| Crystal | System | Functional | Remark | Result |
|---|---|---|---|---|
| α-cristobalite SiO2(101) with 4.9 NH2 per nm² | reaction N-H* + Sn(NMe2)4 → N-Sn(NMe2)3* + HNMe2 (first ligand exchange), 1.63 nm² cell | r2SCAN+rVV10 | the surface is metastable, as it has a lower form | transition-state interatomic distance of the H–N bond made in the reaction 1.28 angstrom; transition-state interatomic distance of the Sn–N bond made in the reaction 2.42 angstrom; R(N-H) in the transition-state geometry, bond broken 1.32 angstrom; R(Sn-N) in the transition-state geometry, bond broken 2.17 angstrom; ν_i(TS), lower bound 1155 1/cm |
| β-Si3N4(0001) substrate with reactive-site densities of 6.0 NH2/nm² and 6.0 NH/nm² | reaction N-Hf(C5H5)(NMe2)2* + NH3 → N-Hf(C5H5)(NH2)(NMe2)* + HNMe2 (co-reactant's ligand exchange; following N-H* + HfCp(NMe2)3 → N-Hf(C5H5)(NMe2)2* + HNMe2; the grafted Hf is bonded to one NH of the surface), 1.50 nm² surface cell | r2SCAN+rVV10 | - | transition-state interatomic distance of the H–N bond made in the reaction 1.28 angstrom; transition-state interatomic distance of the Hf–N bond made in the reaction 2.33 angstrom; R(N-H) in the transition-state geometry, bond broken 1.30 angstrom; R(Hf-N) in the transition-state geometry, bond broken 2.32 angstrom; ν_i(TS), lower bound 1171 1/cm |